DFT results

Task: estimate the PBEsol result for Zn2TiSb [I-4m2] (at the lattice parameters of ZrZn2Sb).
Answer: ab-plane electron-phonon resistivity at 300 K 30.16 uOhm cm, ρ_c (phonon-limited, 300 K) 51.18 uOhm cm, dimensionless electron–phonon coupling λ_el-ph 0.364 and mean free path of electrons at 300 K 5.170 nm

Q: What does PBEsol give for ZnPt2Y3 [P4/mmm]?
A: The V/N is 20.9 A^3/atom.

Task: estimate the PBEsol result for Ru2YbSi2 [I4/mmm] (remark: without LO-TO splitting).
Answer: highest Γ-point phonon frequency 405 cm-1

Task: estimate the HSE06 result for Mo7NbC4 [P3m1].
Answer: theoretical E_g 0.00 eV

Task: estimate the r2SCAN result for Cu2NiSiO4 [P2/m] (-0.8% uniaxial strain along [001]).
Answer: largest on-site spin moment 1.635 Bohr magnetons, strain energy E_s 0.574 meV atom⁻¹ and uniaxial stress (tension positive) -2.286 GPa

Task: estimate the r2SCAN result for CdZn3O2Se2 [C2].
Answer: ρ 5.898 g/cc, average distance from each atom to its closest neighbor 2.128 Å, length of lattice vector a 11.37 Å, b-axis lattice constant 5.152 Å, lattice constant c 5.292 Å and ∠(a, c) of the conventional cell 115.1 °

Task: estimate the SG4 result for CaGeF6 [Fm-3m] (at 4 GPa).
Answer: theoretical E_g 6.67 eV

Q: What does SevenNet-0 (machine-learned potential) give for MoKLiO4 [I-4]?
A: The shear modulus (VRH average) is 6.95 GPa, the E_VRH is 18.99 GPa, the second-order elastic constant C11 is 34.99 GPa, the second-order elastic constant C12 is 17.78 GPa, the second-order elastic constant C13 is 19.86 GPa and the second-order elastic constant C33 is 29.11 GPa.